Computed values

KPbTiCl6 in Cc / r²SCAN+U+rVV10 / mean Bader basin volume (K) 20.9 Å³ / mean Bader basin volume (Pb) 25.5 Å³ / mean Bader basin volume (Ti) 9.5 Å³ / mean Bader basin volume (Cl) 29.3 Å³